First-principles data

## CuSScSe (C2/m)
DFT (r2SCAN) results
crystal density: 4.65 g/cc
ΔE vs. competing phases: 1 meV/atom
cohesive energy per atom: 4.74 eV per atom

## Gd3Os (Pnma)
DFT (r2SCAN) results
crystal density: 10.06 g/cc
ΔE vs. competing phases: -7 meV/atom
density of states at the Fermi level: 0.68 per eV per atom